First-principles data

(010) Zn2BeO3 surface (space group Imm2, orthorhombic), Zn termination above O by r²SCAN → outward displacement of the outermost Zn atoms relative to the slab centre -0.20 Å
YWN3 (space group C2/c, monoclinic), N_i by r2SCAN with HSE06 band edges (remark: further charges may be stable) → no. of unpaired electrons for defect charge +3 0.00, no. of unpaired electrons for defect charge +1 0.00, no. of unpaired electrons for defect charge 0 1, no. of unpaired electrons for defect charge -1 0.00, no. of unpaired electrons for defect charge -3 0.00
Ga0.633Mo0.367As (space group F-43m), random alloy by r²SCAN (remark: The cell didn't keep the structure that is given, since its atoms moved up to 1.0 Å from their sites, so its values are those of a distorted form) → mean magnitude of m_s(Mo) inside atomic spheres 0.32 μB
Ba3P2Se8 (space group P21/c, monoclinic), Mn_Ba, Wyckoff position 4e at (0.42, 0.52, 0.33) by r2SCAN+rVV10 with HSE06 band edges → (0/-) thermodynamic transition level above the valence band edge 2.00 eV, (0/-) thermodynamic transition level below the conduction band edge 0.03 eV